{"formula": "NiLi3O2", "sg": "No. 136", "xc": "HSE06 hybrid DFT", "max. atomic spin moment ms [μB]": 0.937}
{"formula": "C4H16Cl4FeN2", "sg": "No. 14", "xc": "r2SCAN+D3(BJ)", "max. atomic spin moment ms [μB]": 3.484}
{"formula": "TiKCs2F6", "sg": "No. 225", "case": "(111)-plane biaxial strain: -2.25%", "xc": "optB86b-vdW+SOC", "max. atomic spin moment ms [μB]": 0.905, "largest orbital moment magnitude on any atom [μB]": 0.089}
{"formula": "Fe7LaO12", "sg": "No. 204", "xc": "HSE06 hybrid DFT", "max. atomic spin moment ms [μB]": 2.893}
{"formula": "CoIrTi4", "sg": "No. 123", "xc": "AM05+SOC", "remark": "doubtful: the run may have ended in a false, metastable or unconverged electronic or spin state", "max. atomic spin moment ms [μB]": 0.002}
{"formula": "AuPd4Fe", "sg": "No. 47", "case": "parallel spin alignment", "xc": "WC", "max. atomic spin moment ms [μB]": 3.217}
{"formula": "FeCaAs2O6", "sg": "No. 146", "xc": "CAM-B3LYP", "max. atomic spin moment ms [μB]": 4.197, "median energy of optical excitations [eV]": 10.40}
{"formula": "Gd2S2Te", "sg": "No. 139", "xc": "PBEsol+SOC", "max. atomic spin moment ms [μB]": 6.722, "largest orbital moment magnitude on any atom [μB]": 0.056}